tetragonal MnFeNi6 (P4/mmm, tetragonal) | phonons alone in PBEsol, with the spins held in order, at 300 K | intrinsic (phonon-limited) resistivity ρ at 300 K 2.90 μΩ·cm | electron mean free path due to electron-phonon scattering at 300 K 49.9 nm
orthorhombic GeOF2 (Pna2_1, orthorhombic) | r²SCAN | modulus of rigidity 4 GPa | elastic modulus (E) 12 GPa